DFT results

r2SCAN-D4/SMD//B3LYP-D4 with no outer waters predicts that the aqueous conversion of [Y(C2H5O7P2)(OH)(H2O)6]⁻ (dodecahedral, singlet, ligand bound by 1 phosphoryl O, protonated at alcohol O and phosphoryl O) to [Y(C2H5O7P2)(OH)(H2O)5]⁻ (square antiprismatic, singlet, ligand bound by 2 phosphoryl O, protonated at alcohol O and phosphoryl O) (balanced by liquid water; ligand, in any protonation state: 1-hydroxyethane-1,1-diphosphonate) (remark: not checked against measurements) has a standard Gibbs energy difference (products − reactants) at 25 °C of -7.7 kJ/mol.